Simulation summary

Within r2SCAN, MnRh2Ga3 [P4/mmm] is found to have a shear modulus μ of 65.8 GPa, a Young's modulus of 172 GPa, a Poisson's ratio ν of 0.31, a D_calc of 9.50 g/cc, a bulk modulus (K) of 150 GPa and a universal anisotropy index A^U of 0.85. Eu2GeS4 [P21] was studied in r2SCAN, where its shear modulus μ equals 21.9 GPa, its Young's modulus equals 55.0 GPa, its Poisson's ratio ν equals 0.26, its D_calc equals 4.87 g/cc, its bulk modulus (K) equals 37.2 GPa and its universal anisotropy index A^U equals 0.33. Experiment gives it a density of 4.889 g/cm³ (α, monoclinic, 298 K, calculated from X-ray cell).